Calculated properties

## β-MnNi
r²SCAN results
spin polarization ratio at the Fermi energy (absolute value): 40 %

## ScBr in R-3m
r²SCAN+rVV10 results
remark: the magnetic order is undecided
spin polarization ratio at the Fermi energy (absolute value): 72 %
energy of the lowest non-ferromagnetic order relative to the ferromagnetic state: 0.0 meV per magnetic atom

## Mn6AlGe (manganese aluminum germanide) in No. 123
r²SCAN results
spin polarization ratio at the Fermi energy (absolute value): 45 %

## brownmillerite-type Ca2Co2O5 in No. 57
r²SCAN+U results
spin polarization ratio at the Fermi energy (absolute value): 81 %

## Nb2Te3 (niobium telluride) in No. 12
r²SCAN results
remark: the magnetic order is undecided
spin polarization ratio at the Fermi energy (absolute value): 1 %